First-principles data

Task: estimate the HSE06+D3 result for trigonal Hf2TiS6 (P-3m1, no. 164) (ε_biax = +1% in the (0001) plane).
Answer: unit-cell parameter a 3.584 Å, unit cell dimension c 17.82 Å, crystallographic density Dx 5.002 g/cm³, average distance from each atom to its closest neighbor 2.502 Å, min. Ti–1NN distance 2.455 Å and d_max from Ti to its first coordination shell 2.455 Å

Task: estimate the DFT (r2SCAN) result for orthorhombic Cu2InGaSe2S2 (Fmm2, no. 42).
Answer: formation enthalpy -0.62 eV atom⁻¹

Q: What does hybrid DFT (HSE06) give for tetragonal Sr2Mn2OS2F2 (I4/mmm, no. 139) (remark: without LO-TO splitting)?
A: The highest Γ-point phonon frequency is 493 cm^-1.

Q: What does DFT-LDA give for Au3NbTe4 (P-43m)?
A: The volume is 28.6 Å³ per atom.

Task: estimate the hybrid DFT (HSE06) result for tetragonal SrCuGaN (P4/nmm, no. 129) (remark: doubtful: it includes the strain energy of another functional's geometry).
Answer: formation enthalpy -0.38 eV atom⁻¹

Task: estimate the DFT-LDA result for rhombohedral Ti3VCN3 (R3m, no. 160) (remark: doubtful: it includes the strain energy of another functional's geometry).
Answer: formation enthalpy -1.74 eV atom⁻¹

Q: What does DFT (r2SCAN) give for cubic Mo3Sn (Pm-3n, no. 223) (constrained to the Mo3Al lattice)?
A: The average distance from each atom to its closest neighbor is 2.546 Å and the average distance from the Sn site to its 12 nearest neighbors is 2.765 Å.

Task: estimate the DFT (r2SCAN) result for Al5As4Sb (I-4) (remark: without LO-TO splitting).
Answer: highest Γ-point phonon frequency 351 cm^-1